Simulation summary

With r²SCAN, we obtain for KNaCu₂Se₂ (space group #164) a 3p-projected electron count per K site in the occupied bands of 6.0, an occupied K 3p band centre relative to the VBM of -14.99 eV, a 3d-projected electron count per Cu site in the occupied bands of 9.8, an occupied Cu 3d band centre relative to the VBM of -2.48 eV, a 4p-projected electron count per Se site in the occupied bands of 5.1 and an occupied Se 4p band centre relative to the VBM of -3.73 eV. Calculations on Ca₂Pt₄Si₃Sb (space group #115) with r²SCAN yield a calculated Eg of 0.00 eV.